Crystal, Symmetry, System, Method, Calculated maximum gap around the Fermi energy [eV], Calculated HOMO-LUMO energy gap ΔE_HL [eV]
Ba3Al2TiO8, Cm, "neutral O vacancy (site 8 of 8), 28-atom cell", RPBE, 1.527, 0.505